formula	system	method	remark	mixing energy relative to isostructural CdTiCl₆ and CdTiBr₆ sheets [meV atom⁻¹]
CdTiBr3Cl3	sheet	PET-OMat-S (machine-learned potential)	doubtful: the cell and its end members may not have kept one structure	-5.261